DFT results

## DyZnSn intermetallic (P63/mmc, hexagonal)
r2SCAN meta-GGA results
formation energy: -0.68 eV/atom

## potassium rhodium arsenide K3RhAs (P4/nmm, tetragonal)
r2SCAN, from the optical spectrum results
plasma energy of the free electrons: 3.00 eV

## Zr3Ga intermetallic (I-4, tetragonal)
GGA-PBE results
net magnetic moment: 0.00 μB/atom

## yttrium bromide YBr3 (P63/m, hexagonal)
r2SCAN meta-GGA results
electronic permittivity by r2SCAN: 3.96

## KNO2 (Imm2, orthorhombic)
r2SCAN meta-GGA results
static dielectric constant: 4.1
experiment: KNO2 (phase not stated): static permittivity = 25 (305 K)

## silver zirconium bromide Ag2ZrBr6 (P-31c, trigonal)
DD-r2SCANH with spin-orbit coupling results
excess of the least direct gap over the band gap by DD-r2SCANH: 0.04 eV

## actinium magnesium zirconium oxide Ac2MgZrO6 (P21/m, monoclinic)
r2SCAN meta-GGA results
volume: 14.0 Å³/atom

## Cs2AuBi (Cmcm), temperature: 600, carriers: electrons, doping: 19
AMSET in r2SCAN with spin-orbit coupling results
Seebeck coefficient with 10¹⁹ electrons per cm³ at 600 K by AMSET: -430 μV/K